First-principles data

CsInSb4 (C2), temperature: 300; Boltzmann equation in r²SCAN+rVV10; mean lattice thermal conductivity at 300 K by the Boltzmann equation in r2SCAN: 0.84 W/(m K); lattice thermal conductivity in its worst direction at 300 K by the Boltzmann equation in r2SCAN: 0.40 W/(m K); ratio of the best direction's lattice thermal conductivity to the worst's at 300 K by the Boltzmann equation in r2SCAN: 3.26; mean width of the phonons, as a share of their frequency, at 300 K by the Boltzmann equation in r2SCAN: 2.10 %; share of the lattice thermal conductivity that is tunnelling between modes at 300 K by the Boltzmann equation in r2SCAN: 4.00 %
CdBe4Te5 (P-4m2), temperature: 300; Boltzmann equation in r²SCAN+rVV10; mean lattice thermal conductivity at 300 K by the Boltzmann equation in r2SCAN: 10.72 W/(m K); lattice thermal conductivity in r2SCAN with dispersion forces at 300 K in the worst direction: 3.88 W/(m K); ratio of the lattice thermal conductivity in r2SCAN with dispersion forces at 300 K in the best direction to that in the worst: 3.6; mean width of the phonons, as a share of their frequency, in r2SCAN with dispersion forces at 300 K: 0.6 %; share of the lattice thermal conductivity that is tunnelling between modes at 300 K by the Boltzmann equation in r2SCAN: 1.39 %